Simulation summary

formula	case	method	remark	surface excess stress parallel to the cell edge of length 5.09 Å (positive values indicate tension) [N/m]	surface stress τ transverse to the 5.09 Å unit-cell edge (τ > 0 tensile) [N/m]	unsigned shear surface stress along the cell's 5.09 Å side [N/m]
m-HfO₂ (010) slab in vacuum (P21/c, 6 cation layers)	1 HF adsorbed on each surface per 26 Å² cell	r²SCAN+rVV10	not checked against measurements	0.87	1.83	1.62